GGA-PBEsol run on Pb5Sn2Se2Te5 [Cm, monoclinic], bismuth substituting for lead (BiPb) (site 2 of 5), 1/15 substitution finished: substitution energy = 0.9 eV